Calculated properties

Q: What does PBEsol give for Ga2AlBAs4 (space group P3m1) (-1.5% uniaxial strain along [1-100])?
A: The lowest optical phonon at the zone centre (negative if imaginary) is 48.77 cm⁻¹.

Task: estimate the WC result for rhombohedral InGaO3 (space group R32, rhombohedral) (+1% biaxial strain in the (0001) plane).
Answer: theoretical band gap 1.46 eV
Measurements on unstrained InGaO3 (β-Ga2O3 type, C2/m) find a band gap of 3.3 eV (approximate).

Q: What does PBEsol give for trigonal FeVAs2 (space group P-3m1, trigonal)?
A: The theoretical band gap is 0.00 eV.

Task: estimate the PBEsol result for tetragonal FeGa2Te4 (space group P-42m, tetragonal) (at 6 GPa).
Answer: magnetic moment 0.00 μB/atom

Q: What does PET-OMAD-S (machine-learned potential) give for hexagonal tantalum phosphide (TaP) (space group P-6m2, hexagonal)?
A: The formation energy is -1.02 eV/atom.

Task: estimate the LDA result for orthorhombic GaB5As6 (space group Pmm2, orthorhombic) (-1% uniaxial strain along [001]).
Answer: volume 14.4 Å³/atom

Q: What does GLLB-SC give for cubic zinc sulfate (ZnSO4) (space group F-43m, cubic) (at 4.5 GPa)?
A: The theoretical smallest direct gap is 8.742 eV.

Task: estimate the MACE-MPA-0 (machine-learned potential) result for V2Si3C5 (space group P3m1).
Answer: formation energy -0.06 eV/atom